Calculated properties

## MgCdZnS3 (space group P3m1)
PBEsol results
mean electron mass: 0.24 m_e

## ordered Si0.5Ge2.5N4 (space group Pm), (001) in-plane biaxial strain of -1.5%
PBEsol+D3(BJ) results
mean electron mass: 0.30 m_e

## PbZnTe2 (space group P63mc)
rVV10 results
mean electron mass: 0.20 m_e

## dolomite-type MgCdC2O6 (space group R-3), +1.8% shear strain between [1-100] and [0001]
GLLB-SC results
mean electron mass: 0.87 m_e

## wolframite nickel tungsten oxide, uniaxially strained by -3.6% along [001]
PBEsol results
mean electron mass: 1.04 m_e

## AgHgAsS3 (space group Cc)
PBE results
mean electron mass: 0.57 m_e

## InTaO4 (space group P-4m2)
PBEsol results
remark: doubtful
mean electron mass: 0.75 m_e

## Ba2InTaO6 (space group P4/mmm)
PBEsol results
remark: doubtful
mean electron mass: 0.44 m_e

## GaTaC2 (space group R3m)
PBE results
mean electron mass: 0.45 m_e

## CsCu2I3 (space group Cmcm)
PBEsol results
mean electron mass: 0.25 m_e

## ordered AlP0.5As0.5 (space group P3m1)
mBJ results
mean electron mass: 0.35 m_e

## InGaN2 (space group Cm)
PBEsol results
mean electron mass: 0.07 m_e

## ScGa2AlO6 (space group R-3), ordered, space group R-3, 100% unlike pairs
LDA results
mean electron mass: 0.35 m_e

## Sc2TaNbO8 (space group C2)
PBEsol results
mean electron mass: 2.06 m_e

## Cs2LiInCl6 (space group P4/mmm), (001) in-plane biaxial strain of +0.8%
PBEsol results
remark: doubtful: the differences between the cells may be largely numerical noise or rounding
mean electron mass: 0.61 m_e

## Ga6AlP3As4 (space group R3m), uniaxially strained by +3% along [11-20]
AM05 results
mean electron mass: 0.18 m_e